Within r2SCAN+rVV10, a-In12Se88 (at.%) (remark: a learned potential made the glass; this method failed its lab check; its conductivities tend to be low) is found to have a κAF at 600 K of 0.136 W m-1 K-1.
Within r2SCAN+rVV10, amorphous N52Si48 at 2.982 g/cm³ (remark: a learned potential made the glass; this method failed its lab check; its conductivities tend to be low) is found to have a κAF at 600 K of 1.67 W m-1 K-1.
Within r2SCAN+rVV10, a-(SiO2)0.621(K2O)0.13(MgO)0.249 (remark: a learned potential made the glass; this method failed its lab check; its conductivities tend to be low) is found to have a κAF at 100 K of 0.392 W m-1 K-1, a κAF at 150 K of 0.531 W m-1 K-1, a κAF at 200 K of 0.625 W m-1 K-1, a κAF at 250 K of 0.691 W m-1 K-1, a κAF at 400 K of 0.804 W m-1 K-1 and a κAF at 500 K of 0.844 W m-1 K-1.
Within r2SCAN+rVV10, a-Ga20Ge44Se36 (at.%) (remark: a learned potential made the glass; this method failed its lab check; its conductivities tend to be low) is found to have a κAF at 100 K of 0.229 W m-1 K-1, a κAF at 150 K of 0.252 W m-1 K-1, a κAF at 200 K of 0.262 W m-1 K-1, a κAF at 250 K of 0.268 W m-1 K-1, a κAF at 400 K of 0.274 W m-1 K-1 and a κAF at 500 K of 0.275 W m-1 K-1.
a-(SnO2)0.851(In2O3)0.064(WO3)0.085 was studied in r2SCAN+rVV10 (remark: a learned potential made the glass; this method failed its lab check; its conductivities tend to be low), where its κAF at 600 K equals 0.886 W m-1 K-1.
Within r2SCAN+rVV10, amorphous As24Se68Te8 (remark: a learned potential made the glass; this method failed its lab check; its conductivities tend to be low) is found to have a κAF at 100 K of 0.132 W m-1 K-1, a κAF at 150 K of 0.139 W m-1 K-1, a κAF at 200 K of 0.142 W m-1 K-1, a κAF at 250 K of 0.144 W m-1 K-1, a κAF at 400 K of 0.146 W m-1 K-1 and a κAF at 500 K of 0.146 W m-1 K-1.
Within r2SCAN+rVV10, amorphous Ti48Ta25Ge20Nb7 oxide (remark: a learned potential made the glass; this method failed its lab check; its conductivities tend to be low) is found to have a κAF at 600 K of 0.997 W m-1 K-1.
amorphous 40P2O5·20Al2O3·35Na2O·5K2O was studied in r2SCAN+rVV10 (remark: a learned potential made the glass; this method failed its lab check; its conductivities tend to be low), where its κAF at 600 K equals 0.744 W m-1 K-1.
Within r2SCAN+rVV10, a-Si23C59N18 (at.%, 2.581 g/cm3) (remark: a learned potential made the glass; this method failed its lab check; its conductivities tend to be low) is found to have a κAF at 100 K of 0.450 W m-1 K-1, a κAF at 150 K of 0.759 W m-1 K-1, a κAF at 200 K of 1.01 W m-1 K-1, a κAF at 250 K of 1.21 W m-1 K-1, a κAF at 400 K of 1.56 W m-1 K-1 and a κAF at 500 K of 1.69 W m-1 K-1.
a-Ge21Si40Te39 (at.%) was studied in r2SCAN+rVV10 (remark: a learned potential made the glass; this method failed its lab check; its conductivities tend to be low), where its κAF at 100 K equals 0.139 W m-1 K-1, its κAF at 150 K equals 0.152 W m-1 K-1, its κAF at 200 K equals 0.157 W m-1 K-1, its κAF at 250 K equals 0.161 W m-1 K-1, its κAF at 400 K equals 0.165 W m-1 K-1 and its κAF at 500 K equals 0.166 W m-1 K-1.
a-Ge28Sb9Te63 (at.%) was studied in r2SCAN+rVV10 (remark: a learned potential made the glass; this method failed its lab check; its conductivities tend to be low), where its κAF at 100 K equals 0.135 W m-1 K-1, its κAF at 150 K equals 0.140 W m-1 K-1, its κAF at 200 K equals 0.142 W m-1 K-1, its κAF at 250 K equals 0.143 W m-1 K-1, its κAF at 400 K equals 0.144 W m-1 K-1 and its κAF at 500 K equals 0.144 W m-1 K-1.
Within r2SCAN+rVV10, a-(Ta2O5)0.415(SiO2)0.462(Al2O3)0.062(La2O3)0.062 (remark: a learned potential made the glass; this method failed its lab check; its conductivities tend to be low) is found to have a κAF at 100 K of 0.328 W m-1 K-1, a κAF at 150 K of 0.433 W m-1 K-1, a κAF at 200 K of 0.508 W m-1 K-1, a κAF at 250 K of 0.563 W m-1 K-1, a κAF at 400 K of 0.665 W m-1 K-1 and a κAF at 500 K of 0.702 W m-1 K-1.
Within r2SCAN+rVV10, amorphous Si90H10 at 2.313 g/cm³ (remark: a learned potential made the glass; this method failed its lab check; its conductivities tend to be low) is found to have a κAF at 100 K of 0.426 W m-1 K-1, a κAF at 150 K of 0.554 W m-1 K-1, a κAF at 200 K of 0.628 W m-1 K-1, a κAF at 250 K of 0.673 W m-1 K-1, a κAF at 400 K of 0.731 W m-1 K-1 and a κAF at 500 K of 0.747 W m-1 K-1.
Within r2SCAN+rVV10, amorphous Si56Zr24Al20 oxynitride with 10% N (remark: a learned potential made the glass; this method failed its lab check; its conductivities tend to be low) is found to have a κAF at 600 K of 1.03 W m-1 K-1.
a-Sn15Te85 (at.%) was studied in r2SCAN+rVV10 (remark: a learned potential made the glass; this method failed its lab check; its conductivities tend to be low), where its κAF at 600 K equals 0.163 W m-1 K-1.
Within r2SCAN+rVV10, a-B37N31C27H5 (2.925 g/cm3) (remark: a learned potential made the glass; the glass is under strong stress; this method failed its lab check; its conductivities tend to be low) is found to have a κAF at 100 K of 0.473 W m-1 K-1, a κAF at 150 K of 0.887 W m-1 K-1, a κAF at 200 K of 1.30 W m-1 K-1, a κAF at 250 K of 1.67 W m-1 K-1, a κAF at 400 K of 2.45 W m-1 K-1 and a κAF at 500 K of 2.75 W m-1 K-1.
Within r2SCAN+rVV10, a-Hf0.87Si0.13O1.195N0.537 (remark: a learned potential made the glass; this method failed its lab check; its conductivities tend to be low) is found to have a κAF at 100 K of 0.386 W m-1 K-1, a κAF at 150 K of 0.529 W m-1 K-1, a κAF at 200 K of 0.642 W m-1 K-1, a κAF at 250 K of 0.727 W m-1 K-1, a κAF at 400 K of 0.869 W m-1 K-1 and a κAF at 500 K of 0.914 W m-1 K-1.
Within r2SCAN+rVV10, amorphous Ge31Sb7Se62 (remark: a learned potential made the glass; this method failed its lab check; its conductivities tend to be low) is found to have a κAF at 100 K of 0.133 W m-1 K-1, a κAF at 150 K of 0.142 W m-1 K-1, a κAF at 200 K of 0.146 W m-1 K-1, a κAF at 250 K of 0.149 W m-1 K-1, a κAF at 400 K of 0.151 W m-1 K-1 and a κAF at 500 K of 0.152 W m-1 K-1.
a-(ZrO2)0.639(Al2O3)0.197(Ta2O5)0.163 was studied in r2SCAN+rVV10 (remark: a learned potential made the glass; this method failed its lab check; its conductivities tend to be low), where its κAF at 100 K equals 0.417 W m-1 K-1, its κAF at 150 K equals 0.605 W m-1 K-1, its κAF at 200 K equals 0.746 W m-1 K-1, its κAF at 250 K equals 0.849 W m-1 K-1, its κAF at 400 K equals 1.02 W m-1 K-1 and its κAF at 500 K equals 1.08 W m-1 K-1.
Within r2SCAN+rVV10, a-Ge36Sb16Te31Se17 (at.%) (remark: a learned potential made the glass; this method failed its lab check; its conductivities tend to be low) is found to have a κAF at 600 K of 0.169 W m-1 K-1.
a-Si0.7Y0.24Al0.06O0.74N0.74 was studied in r2SCAN+rVV10 (remark: a learned potential made the glass; this method failed its lab check; its conductivities tend to be low), where its κAF at 100 K equals 0.413 W m-1 K-1, its κAF at 150 K equals 0.606 W m-1 K-1, its κAF at 200 K equals 0.748 W m-1 K-1, its κAF at 250 K equals 0.852 W m-1 K-1, its κAF at 400 K equals 1.04 W m-1 K-1 and its κAF at 500 K equals 1.10 W m-1 K-1.
a-As22Te78 (at.%) was studied in r2SCAN+rVV10 (remark: a learned potential made the glass; this method failed its lab check; its conductivities tend to be low), where its κAF at 100 K equals 0.124 W m-1 K-1, its κAF at 150 K equals 0.128 W m-1 K-1, its κAF at 200 K equals 0.129 W m-1 K-1, its κAF at 250 K equals 0.130 W m-1 K-1, its κAF at 400 K equals 0.131 W m-1 K-1 and its κAF at 500 K equals 0.131 W m-1 K-1.
Within r2SCAN+rVV10, a-Ge30Sb21S49 (at.%) (remark: a learned potential made the glass; this method failed its lab check; its conductivities tend to be low) is found to have a κAF at 600 K of 0.198 W m-1 K-1.
a-(La2O3)0.313(Al2O3)0.214(HfO2)0.26(SiO2)0.214 was studied in r2SCAN+rVV10 (remark: a learned potential made the glass; this method failed its lab check; its conductivities tend to be low), where its κAF at 600 K equals 0.837 W m-1 K-1.